Simulation summary

We ran rVV10 on Zn6Te5S (space group Cm) (+1% biaxial strain in the (001) plane) (remark: without LO-TO splitting) and found that its top optical phonon is 247 cm-1.
When Hf2TiAl (space group P4/mmm) is calculated with PBEsol (remark: without LO-TO splitting), the top optical phonon is 286 cm-1.